Simulation summary

compound, symmetry, case, method, d_NN(Cr–P) at q = +2 [Å], d_NN(Cr–P) at q = +1 [Å]
In4AsP3, P-43m, "interstitial Cr, an ordered alloy", r²SCAN+rVV10, 2.47, 2.53